Crystal	Symmetry	Case	Method	Remark	Result	experiment
hexagonal CoGa2Hf6	P-62m	-	GGA-PBEsol	-	bulk modulus B 129 GPa	-
orthorhombic ordered Hg0.25Zn0.75Te	Pmn21	-	evGW0	-	theoretical bandgap energy 1.93 eV	-
(10-14) trigonal Co3Fe2Ga surface	P-3m1	-	RPBE	-	DFT (RPBE) adsorption energy for O* -0.424 eV	-
Ti2CN	R-3m	interstitial S	r2SCAN meta-GGA	-	V(host + one S atom) − V(host) 22.5 Å³; net cell magnetic moment change ΔM for one added S atom 0.00 μB	-
Pd3Au2Bi	P-3m1	(11-20) surface	r2SCAN meta-GGA	-	E_surf 0.91 J/m2	-
rhombohedral BiCaO3	R3	-	HSE06 hybrid DFT	-	theoretical minimum direct energy gap 3.00 eV	-
(101) tetragonal Al8Cu4Tb surface	I4/mmm	-	r2SCAN meta-GGA	-	E_surf 1.25 J/m2	-
cubic HfN64Ta63	Fm-3m	-	r2SCAN meta-GGA	-	formation energy per atom -1.00 eV atom⁻¹	-
monoclinic As2CePd3	C2/m	-	r2SCAN meta-GGA	the magnetic order is undecided	maximum local magnetic moment 0.95 μB; magnetic polarization J 0.00 T; Fermi-level spin polarization magnitude 0.00 %	-
Ba3SiO5	I4/mcm	(112) surface	r2SCAN meta-GGA	-	E_surf 0.78 J/m2	-
orthorhombic Al2Ca5Sb6	Pbam	neutral vacancy on the antimony sublattice, in the antimony-rich limit	r²SCAN+rVV10	-	E_form 1.50 eV	-
(110) orthorhombic Rh3Te2 surface	Cmcm	-	r²SCAN+rVV10	-	electron work function 4.72 eV	-
Ba2CaOsO6	Fm-3m	-	r2SCAN meta-GGA	-	maximum local magnetic moment 0.90 μB; magnetic polarization J 0.16 T; Fermi-level spin polarization magnitude 100 %; energy by which FM order is favored over the best competing order 5 meV per magnetic atom	-
rhombohedral SiTe	R3m	-	r2SCAN meta-GGA	-	shear modulus G 36 GPa; tensile modulus 82 GPa	-
(010) orthorhombic Ga4NdNi surface	Cmcm	-	r2SCAN meta-GGA	on (010), S next to Nd, H to Ga and Nd	activation barrier Ea for H2S(ads) dissociation calculated with the r2SCAN functional 0.25 eV; final-state energy for H2S dissociation onto adjacent sites (r2SCAN) -1.45 eV; r2SCAN transition-state energy for H2S dissociation -0.581 eV	-
orthorhombic Ag2GeO3	P212121	-	HSE06 hybrid DFT	-	theoretical bandgap energy 1.25 eV	Ag2GeO3 (phase not stated): band gap 1.8 eV